Cu2RuTa (P4/mmm, No. 123) by PET-OMat-S (machine-learned potential) → shear modulus (Hill average) 68.51 GPa, Young's modulus (Hill average) 184.6 GPa, elastic constant C11 286.9 GPa, elastic constant C12 223.2 GPa, elastic constant C13 147.9 GPa, elastic constant C33 239.8 GPa
La3NbO7 (Cmcm) by TPSS → calculated band gap 3.1 eV; vs expt.: La3NbO7 (phase not stated): band gap = 3.9 eV (powder)